Compound	Space group	System	Method	Remark	Maximum zone-center phonon frequency (no LO-TO splitting) [1/cm]
Sn6STe5	P-3m1	-3% biaxial strain in the (10-10) plane	DFT-PBEsol	doubtful: differences from other cells or methods may come from unequal k-meshes, smearings or other settings; without LO-TO splitting	191
Bi4O7	P-1	+3% biaxial strain in the (100) plane	DFT-PBEsol	without LO-TO splitting	597
VCoGe	P63/mmc	-0.8% biaxial strain in the (0001) plane	PET-OMAD-S (machine-learned potential)	without LO-TO splitting	313
Co2FeAl	Fm-3m	+1.5% uniaxial strain along [111], other dimensions held	DFT-r2SCAN	without LO-TO splitting	359
AlGa6LaN8	P-42m	-	DFT-PBEsol	without LO-TO splitting	717
Al2CuZnAg4	Cmmm	-	DFT-PBEsol	without LO-TO splitting	255
GaPt2CaSi	I4mm	-	DFT-HSE06	without LO-TO splitting	384
SnPb2Mg2S5	R3m	at 3 GPa	PET-MAD-S 1.6 (machine-learned potential)	without LO-TO splitting	337
ordered Cd0.5Mg0.5Se0.25S0.75	C2	-	DFT-HSE06	without LO-TO splitting	343
Cd3Hg2SeTe4	R3m	-0.8% biaxial strain in the (10-10) plane	SevenNet-0 (machine-learned potential)	without LO-TO splitting	148
In2BiTe	R-3m	-	DFT-HSE06	without LO-TO splitting	113
AgCuB2S2Se2	C2	-1.6% biaxial strain in the (010) plane	DFT-r2SCAN	without LO-TO splitting	641
marcasite-type ruthenium dinitride	-	at 9 GPa	DFT-r2SCAN	without LO-TO splitting	1042
Ba4MgZn3Ge4	I-42m	-	DFT-r2SCAN	without LO-TO splitting	262
SnSc	Cmcm	-	DFT-r2SCAN	without LO-TO splitting	228
Rb2CsP	Fm-3m	on the lattice of CsRb2As	SG4	without LO-TO splitting	92